| Compound | Symmetry | Functional | ΔHf [eV/atom] |
|---|---|---|---|
| YNi2Au3 | P6/mmm | r²SCAN | -0.3 |
| KSb3S6 | C2/c | r²SCAN | -0.5 |